compound  space group  case  method  remark  total-energy difference E − E(ordered Fm-3m) [meV/atom]
Pt6AlIn  P4/mmm  P4/mmm order with 33% unlike pairs  WC  doubtful: it includes the strain energy of another functional's geometry  -22.31
Sc2RuAu  P4/mmm  -  r2SCAN  doubtful  -72.17
NiTaF6  P4/mmm  P4/mmm site ordering, fraction of unlike pairs = 33%  MACE-MPA-0 (machine-learned potential)  -  237.3
ZrPt2In  P4/mmm  -  HSE06  doubtful: it includes the strain energy of another functional's geometry  175.7
Ir2ZnAl  Pm-3m  -  WC  doubtful: it includes the strain energy of another functional's geometry  -5.015
Ir2HgGa  P4/mmm  -  RPA@r²SCAN  -  -137.3
RhCoAl2  P4/mmm  P4/mmm site ordering, fraction of unlike pairs = 33%  PET-OMat-S (machine-learned potential)  -  -13.83
Sr2HgGe  P4/mmm  P4/mmm site ordering, fraction of unlike pairs = 33%  PBEsol  doubtful  62.02
Ba2YAuO6  P4/mmm  P4/mmm site ordering, fraction of unlike pairs = 33%  PET-OMAD-S (machine-learned potential)  -  173.4
ZrCo2Al  P4/mmm  P4/mmm site ordering, fraction of unlike pairs = 33%  EAM (force field)  -  -33.86
MgSnF6  P4/mmm  P4/mmm site ordering, fraction of unlike pairs = 67%  PBEsol  -  79.66
Ba2TiSnO6  P4/mmm  P4/mmm site ordering, fraction of unlike pairs = 33%  rigid-ion Morse (force field)  -  6.857
Cs2LuInI6  P4/mmm  P4/mmm order with 33% unlike pairs  r2SCAN  -  84.13
Sr2FeMoO6  P4/mmm  P4/mmm site ordering, fraction of unlike pairs = 33%  MACE-MPA-0 (machine-learned potential)  -  25.64
AgSbH6  P4/mmm  P4/mmm order with 67% unlike pairs  LDA  doubtful: it includes the strain energy of another functional's geometry  28.51
HfCo2Ga  P4/mmm  -  PET-OMat-S (machine-learned potential)  -  76.83
MgNi2Ga  P4_2/mmc  -  PBEsol  doubtful  14.85
MgVF6  P4/mmm  P4/mmm order with 33% unlike pairs  LDA  doubtful: it includes the strain energy of another functional's geometry  185.9
Cs2AgBiCl6  P4/mmm  P4/mmm order with 33% unlike pairs  r²SCAN+D3(BJ)  doubtful: it includes the strain energy of another functional's geometry  68.33
Sr2AlNbO6  P4/mmm  P4/mmm site ordering, fraction of unlike pairs = 33%  HSE06  -  55.98
NbCo2Ag  P4/mmm  P4/mmm site ordering, fraction of unlike pairs = 67%  PET-OMat-S (machine-learned potential)  -  11.28
ScCu2Zn  P4/mmm  P4/mmm site ordering, fraction of unlike pairs = 67%  RPA@r²SCAN  -  139.9
Sr2ScRuO6  P4/mmm  P4/mmm site ordering, fraction of unlike pairs = 67%  SevenNet-0 (machine-learned potential)  -  42.59
Hf6ZrTiN2  P4/mmm  P4/mmm order with 67% unlike pairs  PET-OMat-S (machine-learned potential)  -  -3.050
Ba2RuFeO6  P4/mmm  P4/mmm site ordering, fraction of unlike pairs = 33%  PET-OMat-S (machine-learned potential)  -  45.69
Na2ScRuO6  P4/mmm  P4/mmm site ordering, fraction of unlike pairs = 67%  PBEsol  doubtful  66.66
Cs2LiLuI6  P4/mmm  P4/mmm site ordering, fraction of unlike pairs = 67%  SevenNet-0 (machine-learned potential)  -  30.25
MnFe2Si  P42/mmc  -  optPBE-vdW  doubtful: it includes the strain energy of another functional's geometry  87.95
InFeIr2  P4/mmm  P4/mmm order with 33% unlike pairs  r²SCAN-L  doubtful: it includes the strain energy of another functional's geometry  -13.02
MgZrNi2  P4/mmm  P4/mmm site ordering, fraction of unlike pairs = 33%  RPA@r²SCAN  -  32.57
TiNiCo6  P4/mmm  P4/mmm order with 67% unlike pairs  RPA@PBEsol  doubtful: it includes the strain energy of another functional's geometry  -16.21
Pb2HfTiO6  P4/mmm  P4/mmm site ordering, fraction of unlike pairs = 67%  r2SCAN  -  11.15